- Mg3CrN4 (Pmn2_1): r²SCAN formation energy from the elements -0.88 eV per atom
- CaYCuSe2S (Cmcm): r²SCAN formation energy from the elements -1.79 eV per atom
- Sr2ZnSbAs (Cmc21): r2SCAN+rVV10 formation energy from the elements -1.08 eV per atom
- FePdSbO6 (P-31c): r2SCAN+U formation energy from the elements -1.25 eV per atom
- CaPd3Ti4O12 (Im-3): r²SCAN formation energy from the elements -2.46 eV per atom
- SrRuO3 (P2_1/m): r²SCAN formation energy from the elements -1.98 eV per atom
- La2NiSnO6 (P2_1/c): r2SCAN+U formation energy from the elements -2.79 eV per atom
- Ca2TiSn2O8 (C2/m): r²SCAN formation energy from the elements -2.65 eV per atom
- ZrCuSiAs (P4/nmm): r²SCAN formation energy from the elements -0.68 eV per atom
- BiTa2O6F (Imma): r²SCAN formation energy from the elements -2.69 eV per atom
- V3CAs (Cmcm): r²SCAN formation energy from the elements -0.60 eV per atom
- Al9CrO12(BO3)2 (P1): r2SCAN+U formation energy from the elements -3.20 eV per atom
- cubic CsSnBr3 (Pm-3m): r2SCAN+rVV10 formation energy from the elements -1.35 eV per atom
- AgInGeTe4 (I-4): r2SCAN+rVV10 formation energy from the elements -0.22 eV per atom
- Sc6MoO12 (R-3): r²SCAN formation energy from the elements -3.49 eV per atom
- AlPSe2S2 (P222): r2SCAN+rVV10 formation energy from the elements -0.55 eV per atom
- Bi2Ge2Se5 (P-3m1): r2SCAN+rVV10 formation energy from the elements -0.31 eV per atom
- Ba2ErCu3O6 (P4/mmm): r²SCAN formation energy from the elements -2.15 eV per atom
- Ca2AgO3 (C2/m): r²SCAN formation energy from the elements -2.19 eV per atom
- double perovskite Cs2NaYBr6: r2SCAN+rVV10 formation energy from the elements -2.11 eV per atom
- NaLaMgWO6 (C2/m): r²SCAN formation energy from the elements -2.91 eV per atom
- Ba3TiNb2O9 (P-3m1): r2SCAN+U formation energy from the elements -3.28 eV per atom
- Ba3MnUS6 (R-3c): r2SCAN+rVV10 formation energy from the elements -2.11 eV per atom
- Bi2InS4Cl (C2/m): r2SCAN+rVV10 formation energy from the elements -0.72 eV per atom